Simulation summary

r2SCAN meta-GGA gives RhAg₇K₂₄F₄₈ in P1̄, No. 2 a formation energy per atom of -2.39 eV atom⁻¹.
vdW-DF-cx gives Pt2Se3 in R-3m a formation energy per atom of -0.35 eV atom⁻¹.
r2SCAN+rVV10 gives GeAs₂Se₄ in R3̄m, No. 166 a formation energy per atom of -0.12 eV atom⁻¹.
r2SCAN meta-GGA gives Rb₂AsS₃ in C2/m, No. 12 a formation energy per atom of -0.93 eV atom⁻¹.
r2SCAN+rVV10 gives Cu₂RbSe₂ in I4/mmm, No. 139 a formation energy per atom of -0.65 eV atom⁻¹.
r2SCAN meta-GGA gives delafossite FeCuO₂ a formation energy per atom of -1.22 eV atom⁻¹. When FeCuO2 (R-3m) is measured, the formation enthalpy is -127.3 kcal/mol (single crystal, 298 K).
r2SCAN+rVV10 gives Mg2Al2Se3S2 in P-3m1 a formation energy per atom of -1.32 eV atom⁻¹.
r2SCAN+rVV10 predicts that FeOCl-type TiNBr has a formation energy per atom of -1.65 eV atom⁻¹.
r2SCAN+rVV10 gives CrSn3Ge8Te12 in Cm a formation energy per atom of -0.09 eV atom⁻¹.
r2SCAN meta-GGA gives Zr₆C₂O in Pnnm, No. 58 a formation energy per atom of -1.10 eV atom⁻¹.
r2SCAN meta-GGA predicts that Sn₂Au₃Cs₂ in R3̄m, No. 166 has a formation energy per atom of -0.07 eV atom⁻¹.
r2SCAN meta-GGA gives U₃SrK₄O₁₂ in Im3̄m, No. 229 a formation energy per atom of -3.04 eV atom⁻¹.
r2SCAN meta-GGA gives InY₄N₃ in P6₃/mmc, No. 194 a formation energy per atom of -1.60 eV atom⁻¹.
r2SCAN meta-GGA gives InGd₂ in P6₃/mmc, No. 194 a formation energy per atom of -0.48 eV atom⁻¹.
r2SCAN+U gives MnNiCuO₄ in P4₃22, No. 95 a formation energy per atom of -1.37 eV atom⁻¹.
r2SCAN meta-GGA predicts that Al₃CuSc₂ in R3̄m, No. 166 has a formation energy per atom of -0.52 eV atom⁻¹.
r2SCAN+rVV10 predicts that BaAu2Sb2 in P21/m has a formation energy per atom of -0.67 eV atom⁻¹.
r2SCAN+rVV10 gives MoNb₅ in P4/mmm, No. 123 a formation energy per atom of -0.04 eV atom⁻¹.
r2SCAN+U predicts that CoCr4Sn3(PO4)8 in Cm has a formation energy per atom of -2.27 eV atom⁻¹.
r2SCAN+rVV10 gives CuLaSe₂ in P2₁/c, No. 14 a formation energy per atom of -1.55 eV atom⁻¹.
r2SCAN+rVV10 predicts that Cu2ZnIn2S5 in Cm has a formation energy per atom of -0.69 eV atom⁻¹.
HSEsol gives thortveitite-type Sc₂Ge₂O₇ in C2/m, No. 12 a formation energy per atom of -2.75 eV atom⁻¹.
r2SCAN meta-GGA gives NbAgCs₂S₄ in Fddd, No. 70 a formation energy per atom of -1.25 eV atom⁻¹.
r2SCAN meta-GGA gives HfMgSb in I4/mmm, No. 139 a formation energy per atom of -0.48 eV atom⁻¹.
HSE06 hybrid DFT predicts that Mg₅CaP₄ in P3̄m1, No. 164 has a formation energy per atom of -0.91 eV atom⁻¹.
r2SCANh gives La3AgGeS7 in P63 a formation energy per atom of -1.81 eV atom⁻¹.
r2SCAN meta-GGA predicts that Ru₂Gd₅O₁₂ in C2/m, No. 12 has a formation energy per atom of -2.94 eV atom⁻¹.
PBE0 gives Sr₃Mg₈MnP₈O₃₂ in P3̄, No. 147 a formation energy per atom of -2.78 eV atom⁻¹.
r2SCAN meta-GGA predicts that In₂Mg₃Se₆ in Cc, No. 9 has a formation energy per atom of -1.10 eV atom⁻¹.
r2SCAN+rVV10 predicts that InBF4 in Pnma has a formation energy per atom of -2.74 eV atom⁻¹.
r2SCAN+U predicts that Mo₃ScZnO₈ in Cc, No. 9 has a formation energy per atom of -2.28 eV atom⁻¹.
r2SCAN meta-GGA gives Zr₆C₃O₂ in C2/m, No. 12 a formation energy per atom of -1.69 eV atom⁻¹.